Relaxed structures from a DFT study of these cases:
- an O vacancy with added 2 H near the interface of monoclinic HfO2(001) on amorphous SiO2
- an O vacancy near the interface of monoclinic HfO2(001) on amorphous SiO2

They can include metastable forms and reference structures, such as a clean host or a free molecule. Learned potentials proposed many of the starting structures, and made any amorphous part.

A periodic cell (H2Hf50O177Si39, charge +3, net moment 1 μB), relaxed in r2SCAN:
268
Lattice="11.4649 0 0 0.1224 11.5557 0 0 0 26.6217" pbc="T T T"
O 10.519 1.823 0.105
O 0.543 4.066 0.052
O 2.929 8.625 0.095
O 7.976 8.826 0.087
O 3.476 11.317 0.077
O 1.212 6.72 0.23
O 6.208 4.14 0.294
O 2.828 2.292 0.504
O 9.672 5.31 0.498
O 0.637 9.305 0.513
O 7.494 0.261 0.601
Hf 5.727 11.395 0.626
O 5.512 6.998 0.745
Hf 3.601 6.77 0.947
Hf 10.041 9.009 0.953
Hf 0.821 2.231 1.199
Hf 7.814 4.49 1.225
Hf 4.767 3.179 1.342
Hf 9.166 0.776 1.38
Hf 2.453 10.097 1.526
Hf 0.164 5.572 1.56
Hf 6.872 7.995 1.645
O 1.234 0.31 1.774
O 8.365 2.691 1.827
O 3.669 4.89 1.764
O 5.9 9.734 1.882
O 10.679 7.351 2.008
O 5.523 1.46 2.358
O 10.18 10.694 2.409
O 0.959 3.773 2.538
O 7.797 6.173 2.451
O 3.338 8.36 2.571
O 10.866 1.748 2.744
O 8.66 8.676 2.719
O 6.351 4.031 2.819
O 1.716 6.269 2.822
O 3.896 10.971 2.778
O 3.579 2.843 3.22
O 10.346 5.098 3.218
O 8.169 0.548 3.265
O 1.287 9.731 3.265
O 5.936 7.585 3.482
Hf 0.388 11.552 3.629
Hf 7.195 2.293 3.651
Hf 2.678 4.615 3.662
Hf 9.545 6.969 3.683
Hf 4.892 9.354 3.716
Hf 4.029 1.057 3.997
Hf 10.915 3.352 4.127
Hf 6.372 5.698 4.131
Hf 1.822 7.934 4.094
Hf 8.731 10.311 4.07
O 1.992 0.783 4.419
O 4.373 5.401 4.472
O 6.719 10.027 4.47
O 8.915 2.99 4.552
O 11.278 7.547 4.579
O 5.916 1.319 5.041
O 1.357 3.633 5.101
O 8.266 5.929 5.105
O 10.601 10.548 5.056
O 3.696 8.248 5.151
O 4.43 10.723 5.346
O 11.205 1.471 5.355
O 6.655 3.789 5.382
O 2.11 6.082 5.415
O 9.006 8.399 5.38
O 3.655 2.058 5.908
O 10.553 4.428 5.94
O 1.422 8.996 5.91
O 8.343 11.372 5.911
O 6.01 6.627 6.037
Hf 1.659 1.742 6.25
Hf 8.547 4.067 6.31
Hf 3.987 6.383 6.327
Hf 10.917 8.642 6.311
Hf 6.35 10.99 6.254
Hf 9.968 0.428 6.697
Hf 5.382 2.763 6.68
Hf 0.827 5.074 6.739
Hf 7.751 7.368 6.74
Hf 3.166 9.665 6.703
O 4.417 4.546 7.121
O 6.817 9.175 7.128
O 2.204 11.459 7.067
O 9.144 2.31 7.271
O 11.402 6.882 7.268
O 10.94 10.3 7.648
O 6.313 1.083 7.682
O 1.7 3.379 7.716
O 8.632 5.693 7.737
O 4.059 7.987 7.758
O 4.855 10.557 7.926
O 0.162 1.292 7.981
O 7.086 3.639 7.97
O 2.496 5.956 8.034
O 9.412 8.203 8.064
O 8.848 0.075 8.524
O 2.043 9.295 8.503
O 4.349 2.446 8.556
O 11.179 4.703 8.63
O 6.7 7.069 8.652
Hf 7.977 1.881 8.905
Hf 3.398 4.239 8.917
Hf 5.732 8.843 8.899
Hf 1.152 11.098 8.858
Hf 10.319 6.548 9.036
Hf 4.816 0.615 9.248
Hf 0.245 2.893 9.325
Hf 7.175 5.24 9.322
Hf 9.401 9.833 9.341
Hf 2.549 7.561 9.398
O 2.818 0.213 9.702
O 5.174 4.973 9.797
O 7.432 9.501 9.823
O 0.576 7.168 10.003
O 9.702 2.144 10.227
O 11.244 10.211 10.215
O 6.663 0.877 10.29
O 2.095 3.155 10.269
O 9.027 5.41 10.307
O 4.423 7.826 10.383
O 0.62 1.044 10.53
O 7.406 3.38 10.502
O 5.183 10.261 10.526
O 2.896 5.607 10.59
O 9.765 7.984 10.845
O 4.416 1.605 11.086
O 2.118 8.996 11.123
O 8.968 10.976 11.145
O 11.302 3.879 11.221
Hf 2.473 1.273 11.42
Hf 9.262 3.816 11.525
Hf 4.827 5.971 11.544
O 6.811 6.269 11.51
Hf 10.5 0.318 11.588
Hf 7.049 10.512 11.629
Hf 0.202 8.331 11.729
Hf 6.237 2.265 11.808
Hf 3.88 9.477 11.856
Hf 1.591 4.633 11.951
O 5.157 3.986 12.413
O 1.574 6.873 12.5
Hf 8.43 7.162 12.464
O 7.607 8.94 12.594
O 11.239 10.247 12.704
O 2.617 2.949 12.775
O 7.19 0.666 12.93
O 4.075 7.704 12.935
O 7.91 2.994 12.973
O 9.464 5.147 13.01
O 5.194 10.702 13.06
O 0.969 0.645 13.166
O 9.777 1.251 13.248
O 3.389 5.323 13.209
O 10.609 7.284 13.319
Si 4.039 3.394 13.5
Si 2.822 6.824 13.534
O 4.935 1.878 13.551
O 0.535 4.859 13.598
H 1.057 1.381 13.795
Si 8.287 1.606 13.755
Si 10.69 5.717 13.955
O 1.622 9.418 14.006
Si 0.607 10.754 14.082
Si 4.871 0.327 14.177
H 9.861 10.037 14.345
O 8.033 6.883 14.391
O 3.349 0.21 14.688
O 10.536 10.352 14.967
O 3.83 3.59 15.051
O 2.495 7.215 15.062
O 7.99 1.654 15.339
O 5.831 0.279 15.457
O 10.515 5.457 15.537
Si 1.915 8.663 15.471
O 1.128 11.418 15.526
Si 8.121 7.285 15.94
Si 2.682 11.247 16.009
O 9.243 8.484 16.068
O 0.494 8.572 16.212
O 2.932 9.649 16.228
Si 6.673 1.391 16.306
O 6.697 7.791 16.441
Si 10.544 9.326 16.37
O 5.828 2.762 16.517
Si 4.452 3.64 16.54
O 4.639 5.209 16.83
O 8.609 6.159 17.009
Si 10.116 5.578 17.12
O 3.022 0.462 17.304
O 3.325 3.05 17.525
O 4.419 7.758 17.592
O 10.464 10.274 17.62
O 7.051 0.764 17.73
O 11.19 6.613 17.77
Si 5.942 8.315 17.766
O 6.228 9.896 17.797
O 2.368 6.118 17.936
Si 3.979 6.224 17.922
O 10.141 4.299 18.133
Si 2.894 1.718 18.326
Si 6.958 11.02 18.708
O 1.363 1.759 18.795
Si 1.002 6.389 18.766
O 6.477 7.711 19.175
Si 10.051 10.569 19.174
O 4.664 5.791 19.317
O 8.436 10.613 19.252
O 3.942 1.525 19.506
O 10.649 0.39 19.564
O 1.222 7.725 19.617
Si 10.696 4.28 19.701
O 0.622 5.124 19.695
O 5.938 11.261 19.926
Si 0.318 1.453 20.004
Si 5.95 6.455 20.054
O 10.672 9.382 20.071
O 7.179 5.435 20.233
O 10.98 2.812 20.268
O 1.775 10.103 20.485
Si 4.778 0.725 20.631
Si 0.682 8.897 20.564
O 9.655 4.944 20.735
O 1.163 0.955 21.3
O 5.747 1.767 21.369
Si 8.207 5.027 21.421
O 5.398 6.861 21.525
Si 2.193 11.193 21.633
O 3.784 11.532 21.557
O 7.697 3.587 22.024
O 5.17 4.218 21.986
O 0.572 8.409 22.1
Si 6.199 3.001 22.285
Si 5.003 5.714 22.597
O 8.222 6.186 22.578
O 1.753 10.545 23.07
O 3.518 5.833 23.153
Si 0.78 9.273 23.448
O 6.057 2.418 23.804
O 5.997 5.827 23.87
Si 7.402 6.59 23.932
O 10.815 9.759 23.998
O 7.144 8.156 24.219
O 10.171 0.666 24.319
O 11.198 2.982 24.415
O 1.759 4.554 24.384
O 8.313 10.403 24.493
O 3.551 1.413 24.564
Si 3.242 5.12 24.584
O 1.381 8.334 24.611
O 10.793 5.527 24.742
Si 9.842 10.742 24.803
Si 4.847 2.395 24.853
O 4.21 3.865 24.951
Si 0.351 4.332 25.054
Si 11.105 1.602 25.195
O 8.208 6.015 25.224
Si 7.308 9.388 25.261
O 1.152 1.093 25.677
O 3.458 6.16 25.746
Si 9.728 6.217 25.735
O 5.974 10.171 25.7
Si 2.791 1.09 25.957
O 10.183 7.722 26.006
Si 1.425 8.193 26.205
O 5.267 1.801 26.331
O 10.002 10.761 26.431

A periodic cell (H2Hf50O177Si39, charge +3, net moment 1 μB), relaxed in r2SCAN:
268
Lattice="11.4649 0 0 0.1224 11.5557 0 0 0 26.6217" pbc="T T T"
O 0.549 4.065 0.034
O 10.514 1.823 0.082
O 2.923 8.626 0.075
O 7.98 8.842 0.099
O 3.475 11.311 0.075
O 1.218 6.715 0.222
O 6.17 4.144 0.281
O 2.816 2.285 0.498
O 9.682 5.291 0.527
O 0.632 9.298 0.495
O 7.486 0.264 0.591
Hf 5.719 11.397 0.623
O 5.521 7.001 0.733
Hf 3.608 6.773 0.917
Hf 10.04 9.01 0.947
Hf 0.811 2.231 1.183
Hf 7.784 4.497 1.201
Hf 4.745 3.18 1.34
Hf 9.159 0.782 1.363
Hf 2.444 10.092 1.513
Hf 0.164 5.572 1.554
Hf 6.872 7.998 1.646
O 1.224 0.308 1.763
O 8.343 2.696 1.8
O 3.65 4.899 1.752
O 5.895 9.737 1.879
O 10.679 7.354 2.006
O 5.511 1.461 2.354
O 7.792 6.171 2.445
O 10.17 10.696 2.396
O 0.952 3.772 2.527
O 3.331 8.358 2.557
O 10.855 1.751 2.73
O 8.657 8.674 2.727
O 6.338 4.038 2.804
O 1.7 6.271 2.829
O 3.884 10.969 2.772
O 3.57 2.847 3.217
O 10.359 5.112 3.229
O 8.165 0.553 3.257
O 1.278 9.731 3.253
O 5.926 7.585 3.476
Hf 7.184 2.298 3.634
Hf 0.381 11.553 3.614
Hf 2.668 4.621 3.657
Hf 9.546 6.97 3.682
Hf 4.882 9.354 3.707
Hf 4.019 1.057 3.989
Hf 10.907 3.355 4.116
Hf 6.367 5.7 4.124
Hf 1.814 7.936 4.086
Hf 8.723 10.316 4.062
O 1.98 0.783 4.413
O 8.902 3.015 4.519
O 4.366 5.405 4.468
O 6.71 10.023 4.465
O 11.272 7.559 4.577
O 5.907 1.319 5.03
O 10.593 10.556 5.045
O 1.35 3.637 5.094
O 8.258 5.935 5.1
O 3.688 8.25 5.145
O 11.195 1.479 5.342
O 4.422 10.726 5.339
O 6.639 3.79 5.368
O 2.102 6.085 5.413
O 9.005 8.399 5.405
O 3.642 2.055 5.902
O 10.545 4.413 5.944
O 1.413 9 5.905
O 8.332 11.363 5.905
O 6.008 6.626 6.039
Hf 1.647 1.746 6.244
Hf 6.341 10.988 6.247
Hf 8.532 4.075 6.293
Hf 3.981 6.38 6.322
Hf 10.916 8.635 6.316
Hf 9.958 0.44 6.67
Hf 5.369 2.76 6.668
Hf 0.817 5.076 6.733
Hf 3.161 9.669 6.693
Hf 7.747 7.364 6.751
O 4.4 4.54 7.117
O 6.815 9.176 7.134
O 2.191 11.461 7.063
O 9.091 2.296 7.205
O 11.364 6.869 7.255
O 10.918 10.308 7.642
O 6.287 1.079 7.665
O 1.689 3.379 7.713
O 8.618 5.686 7.74
O 4.058 7.988 7.753
O 4.842 10.55 7.923
O 0.15 1.293 7.975
O 7.06 3.645 7.956
O 2.49 5.958 8.022
O 9.407 8.196 8.132
O 8.841 0.097 8.509
O 2.039 9.301 8.483
O 4.335 2.439 8.557
O 11.19 4.714 8.64
O 6.69 7.066 8.662
Hf 1.137 11.093 8.845
Hf 7.957 1.907 8.877
Hf 3.371 4.224 8.907
Hf 5.731 8.842 8.903
Hf 10.313 6.528 9.062
Hf 4.802 0.606 9.243
Hf 0.213 2.891 9.331
Hf 7.138 5.229 9.325
Hf 9.391 9.892 9.311
Hf 2.557 7.568 9.37
O 2.791 0.213 9.699
O 5.13 4.961 9.799
O 7.447 9.509 9.811
O 0.575 7.235 9.938
O 9.697 2.287 10.054
O 11.249 10.125 10.209
O 6.657 0.869 10.268
O 2.087 3.123 10.29
O 8.986 5.386 10.312
O 4.423 7.808 10.388
O 7.376 3.359 10.488
O 5.191 10.251 10.518
O 0.568 1.008 10.553
O 2.84 5.602 10.587
O 4.397 1.565 11.101
O 9.814 7.83 11.061
O 2.149 9.003 11.091
O 11.307 3.869 11.239
O 9.004 10.955 11.162
Hf 2.45 1.251 11.427
Hf 9.255 3.765 11.508
O 6.748 6.203 11.502
Hf 4.742 5.953 11.553
Hf 7.068 10.497 11.63
Hf 10.567 0.21 11.701
Hf 0.256 8.384 11.686
Hf 6.223 2.254 11.786
Hf 3.899 9.478 11.869
Hf 1.596 4.59 11.974
O 5.095 3.954 12.403
Hf 8.321 7.068 12.433
O 1.477 6.89 12.517
O 7.495 8.845 12.523
O 11.348 10.193 12.719
O 2.62 2.897 12.804
O 7.24 0.697 12.895
O 9.551 5.179 12.942
O 4.006 7.72 12.944
O 7.836 3.076 12.976
O 5.266 10.688 13.038
O 9.779 1.48 13.081
O 0.921 0.646 13.235
O 3.327 5.365 13.186
Si 4.06 3.286 13.512
O 4.974 1.832 13.567
Si 2.746 6.85 13.552
Si 8.299 1.685 13.716
O 0.581 4.777 13.664
H 0.995 1.403 13.841
O 10.704 7.204 13.772
Si 10.69 5.508 14.072
O 1.675 9.454 14.093
Si 4.966 0.274 14.193
Si 0.612 10.764 14.23
O 8.005 6.782 14.379
H 10.304 7.727 14.512
O 3.479 0.132 14.752
O 3.869 3.608 15.037
O 10.632 10.493 14.982
O 2.438 7.214 15.09
O 8.068 1.695 15.309
O 5.983 0.233 15.424
O 10.374 5.056 15.576
Si 1.923 8.684 15.552
O 1.283 11.491 15.61
O 9.42 8.382 15.777
Si 8.191 7.287 15.899
Si 2.802 11.22 16.088
Si 10.536 9.466 16.234
Si 6.766 1.377 16.286
O 0.508 8.679 16.311
O 2.997 9.612 16.314
O 6.826 7.888 16.444
O 5.869 2.719 16.474
Si 4.508 3.617 16.524
O 4.73 5.176 16.832
O 8.69 6.225 17.025
Si 10.111 5.458 17.147
O 3.195 0.431 17.379
O 3.372 3.034 17.499
O 11.349 6.403 17.594
O 4.539 7.716 17.599
O 10.15 10.174 17.586
O 7.132 0.766 17.72
Si 6.04 8.323 17.786
O 6.27 9.909 17.837
Si 4.098 6.187 17.944
O 2.492 6.071 18.008
Si 2.942 1.723 18.337
O 10.032 4.279 18.26
O 1.387 1.74 18.73
Si 1.058 6.294 18.724
Si 6.971 11.059 18.735
O 6.593 7.701 19.182
Si 9.994 10.545 19.154
O 4.818 5.748 19.319
O 10.687 0.345 19.423
O 8.399 10.675 19.402
O 3.908 1.641 19.601
O 1.135 7.654 19.564
O 0.647 5.051 19.673
Si 10.711 4.233 19.771
Si 0.335 1.397 19.926
O 5.883 11.332 19.879
O 10.662 9.377 20.046
Si 6.073 6.449 20.071
O 10.997 2.741 20.265
O 7.313 5.451 20.289
Si 0.656 8.84 20.524
O 1.796 10.006 20.454
Si 4.751 0.757 20.656
O 9.757 4.892 20.891
O 1.157 0.87 21.223
O 5.745 1.737 21.447
Si 8.28 4.999 21.511
O 5.475 6.856 21.528
O 3.772 11.493 21.539
Si 2.188 11.121 21.586
O 5.214 4.218 21.978
O 7.727 3.557 22.068
O 0.537 8.365 22.069
Si 6.22 2.993 22.318
Si 5.033 5.713 22.585
O 8.263 6.142 22.684
O 1.736 10.495 23.029
O 3.535 5.832 23.111
Si 0.756 9.233 23.414
O 6.068 2.45 23.85
O 5.985 5.815 23.893
Si 7.392 6.566 23.996
O 10.799 9.736 23.978
O 10.179 0.654 24.299
O 7.149 8.137 24.252
O 11.236 2.966 24.393
O 1.723 4.643 24.352
Si 3.229 5.144 24.548
O 8.308 10.4 24.487
O 3.551 1.402 24.56
O 1.359 8.307 24.591
O 10.727 5.489 24.742
Si 9.841 10.732 24.786
Si 4.829 2.405 24.859
O 4.155 3.861 24.931
Si 0.34 4.335 25.038
Si 11.113 1.589 25.176
O 8.157 5.996 25.324
Si 7.308 9.391 25.269
O 1.151 1.071 25.671
O 3.473 6.182 25.711
O 5.97 10.17 25.701
Si 9.706 6.195 25.764
Si 2.788 1.08 25.952
O 10.168 7.701 26.012
Si 1.421 8.186 26.185
O 5.244 1.806 26.338
O 10.003 10.756 26.415

A periodic cell (H2Hf50O177Si39, charge +4), relaxed in r2SCAN:
268
Lattice="11.4649 0 0 0.1224 11.5557 0 0 0 26.6217" pbc="T T T"
O 0.543 4.065 0.046
O 10.52 1.823 0.099
O 2.938 8.623 0.094
O 7.982 8.829 0.085
O 3.475 11.315 0.075
O 1.223 6.72 0.235
O 6.206 4.134 0.289
O 2.832 2.29 0.498
O 9.678 5.31 0.5
O 0.645 9.305 0.508
O 7.496 0.261 0.602
Hf 5.731 11.392 0.606
O 5.528 6.99 0.742
Hf 3.615 6.769 0.93
Hf 10.048 9.01 0.943
Hf 0.825 2.233 1.186
Hf 7.814 4.494 1.212
Hf 4.763 3.175 1.326
Hf 9.171 0.776 1.37
Hf 0.168 5.572 1.55
Hf 2.456 10.097 1.518
Hf 6.88 8 1.636
O 1.24 0.311 1.777
O 8.367 2.695 1.825
O 3.671 4.892 1.763
O 5.898 9.733 1.877
O 10.69 7.356 2.013
O 5.528 1.468 2.362
O 7.806 6.176 2.449
O 10.186 10.698 2.413
O 0.961 3.776 2.531
O 3.342 8.361 2.573
O 10.871 1.752 2.74
O 8.666 8.68 2.718
O 6.357 4.038 2.814
O 1.713 6.271 2.83
O 3.896 10.972 2.779
O 3.568 2.836 3.207
O 10.35 5.1 3.218
O 8.175 0.55 3.263
O 1.287 9.729 3.263
O 5.942 7.588 3.481
Hf 7.198 2.295 3.633
Hf 2.682 4.615 3.646
Hf 0.392 11.551 3.618
Hf 9.555 6.971 3.672
Hf 4.896 9.355 3.705
Hf 4.033 1.059 3.985
Hf 10.919 3.353 4.113
Hf 6.381 5.7 4.115
Hf 1.829 7.936 4.087
Hf 8.738 10.315 4.061
O 1.997 0.767 4.435
O 4.38 5.402 4.468
O 6.725 10.035 4.465
O 8.919 2.99 4.555
O 11.287 7.545 4.591
O 5.918 1.317 5.042
O 1.357 3.634 5.096
O 8.271 5.928 5.104
O 10.606 10.548 5.065
O 3.702 8.247 5.155
O 4.432 10.72 5.348
O 11.209 1.474 5.351
O 6.654 3.787 5.378
O 2.117 6.084 5.417
O 9.012 8.4 5.381
O 3.657 2.076 5.895
O 10.556 4.439 5.938
O 1.432 9.015 5.919
O 8.348 11.381 5.913
O 6.022 6.628 6.033
Hf 1.665 1.747 6.237
Hf 6.357 10.998 6.237
Hf 8.55 4.072 6.295
Hf 4.003 6.39 6.301
Hf 10.927 8.651 6.301
Hf 9.975 0.436 6.689
Hf 5.388 2.755 6.664
Hf 0.824 5.087 6.719
Hf 7.765 7.364 6.726
Hf 3.179 9.671 6.703
O 4.425 4.546 7.12
O 6.82 9.174 7.113
O 2.248 11.479 7.116
O 9.167 2.328 7.285
O 11.426 6.903 7.288
O 6.311 1.09 7.687
O 1.688 3.4 7.714
O 8.648 5.7 7.739
O 10.955 10.307 7.663
O 4.072 7.988 7.761
O 4.862 10.563 7.925
O 0.173 1.296 7.965
O 7.089 3.643 7.964
O 2.509 5.968 8.027
O 9.421 8.21 8.066
O 8.864 0.091 8.526
O 4.31 2.42 8.546
O 2.061 9.289 8.542
O 11.182 4.734 8.637
O 6.706 7.067 8.652
Hf 7.971 1.891 8.892
Hf 3.411 4.238 8.879
Hf 5.76 8.848 8.868
Hf 1.165 11.097 8.864
Hf 10.332 6.575 9.042
Hf 4.809 0.602 9.253
Hf 0.18 2.903 9.283
Hf 7.194 5.241 9.31
Hf 9.43 9.846 9.326
Hf 2.563 7.528 9.363
O 2.822 0.147 9.822
O 5.183 4.952 9.785
O 7.459 9.524 9.783
O 0.608 7.22 10.032
O 9.692 2.177 10.21
O 2.074 3.149 10.247
O 11.269 10.208 10.237
O 6.644 0.884 10.287
O 9.037 5.423 10.305
O 4.427 7.801 10.399
O 0.583 1.071 10.488
O 7.399 3.387 10.508
O 5.205 10.231 10.506
O 2.901 5.586 10.581
O 9.778 8.006 10.869
O 4.398 1.624 11.089
O 8.975 10.984 11.132
O 11.305 3.876 11.226
Hf 2.421 1.468 11.317
O 2.176 9.156 11.259
Hf 9.256 3.833 11.531
Hf 4.851 5.904 11.543
O 6.819 6.247 11.506
Hf 10.5 0.321 11.583
Hf 7.055 10.532 11.578
Hf 6.235 2.266 11.818
Hf 0.218 8.366 11.766
Hf 3.99 9.293 11.848
Hf 1.562 4.684 11.96
O 5.162 3.991 12.429
O 1.634 6.905 12.492
Hf 8.418 7.181 12.457
O 7.478 8.919 12.541
O 11.196 10.267 12.722
O 2.597 2.987 12.774
O 7.177 0.652 12.919
O 7.922 2.976 12.969
O 9.458 5.178 13.005
O 4.161 7.605 12.971
O 5.013 10.768 13.001
O 1.113 0.564 13.092
O 9.784 1.23 13.25
O 3.373 5.283 13.231
O 10.624 7.314 13.322
O 4.92 1.907 13.55
Si 4.018 3.43 13.521
O 0.531 4.923 13.598
Si 2.85 6.795 13.567
H 1.316 1.254 13.748
Si 8.287 1.583 13.755
Si 10.67 5.752 13.971
O 1.567 9.384 14.019
Si 0.588 10.736 14.09
Si 4.813 0.362 14.175
O 8.06 6.931 14.386
H 9.848 10.002 14.388
O 3.306 0.302 14.725
O 10.533 10.322 14.993
O 3.794 3.582 15.071
O 2.514 7.219 15.076
O 7.974 1.628 15.33
O 5.816 0.253 15.415
O 10.503 5.466 15.543
Si 1.906 8.659 15.489
O 1.1 11.441 15.505
Si 8.119 7.29 15.955
Si 2.648 11.274 16.025
O 9.245 8.478 16.118
O 2.929 9.675 16.193
Si 6.65 1.362 16.293
O 0.503 8.566 16.256
O 6.684 7.787 16.428
Si 10.549 9.318 16.415
O 5.798 2.73 16.498
Si 4.431 3.621 16.558
O 4.628 5.189 16.842
O 8.588 6.139 17.002
Si 10.099 5.57 17.133
O 2.968 0.447 17.344
O 3.303 3.034 17.537
O 4.404 7.745 17.576
O 10.478 10.287 17.645
O 7.028 0.737 17.713
O 11.169 6.609 17.779
Si 5.925 8.303 17.76
O 6.208 9.883 17.793
O 2.351 6.115 17.93
Si 3.963 6.214 17.927
O 10.132 4.289 18.138
Si 2.865 1.716 18.358
Si 6.94 11.004 18.708
O 1.337 1.768 18.828
Si 0.988 6.386 18.771
O 6.465 7.696 19.163
O 8.42 10.602 19.247
Si 10.037 10.571 19.199
O 4.645 5.791 19.325
O 3.928 1.524 19.523
O 10.623 0.392 19.602
O 1.208 7.727 19.614
Si 10.688 4.278 19.71
O 0.616 5.117 19.695
O 5.92 11.253 19.922
Si 0.295 1.454 20.038
Si 5.94 6.448 20.054
O 10.656 9.377 20.088
O 7.169 5.428 20.231
O 10.96 2.816 20.298
O 1.759 10.105 20.492
Si 4.769 0.717 20.64
Si 0.671 8.893 20.57
O 9.648 4.96 20.731
O 1.15 0.952 21.327
O 5.745 1.755 21.373
Si 8.201 5.023 21.418
O 5.398 6.857 21.527
Si 2.183 11.188 21.643
O 3.775 11.525 21.566
O 7.7 3.578 22.016
O 5.175 4.212 21.987
O 0.569 8.398 22.103
Si 6.203 2.993 22.281
Si 5.004 5.709 22.595
O 8.215 6.176 22.583
O 3.517 5.822 23.147
O 1.751 10.534 23.08
Si 0.78 9.261 23.45
O 6.063 2.415 23.804
O 5.989 5.825 23.877
Si 7.397 6.581 23.934
O 10.817 9.745 24.01
O 7.15 8.149 24.218
O 10.178 0.66 24.312
O 11.194 2.982 24.409
O 1.76 4.548 24.382
O 8.316 10.404 24.491
O 3.555 1.405 24.558
Si 3.244 5.111 24.576
O 1.385 8.319 24.611
O 10.793 5.528 24.74
Si 4.851 2.389 24.844
Si 9.845 10.739 24.799
O 4.209 3.856 24.957
Si 0.35 4.33 25.046
Si 11.106 1.601 25.186
O 8.204 6.01 25.233
Si 7.313 9.384 25.252
O 1.153 1.097 25.678
O 3.463 6.153 25.74
Si 9.727 6.213 25.732
O 5.978 10.165 25.694
Si 2.793 1.087 25.949
O 10.186 7.716 26.012
Si 1.434 8.19 26.201
O 5.269 1.793 26.327
O 10.004 10.763 26.431
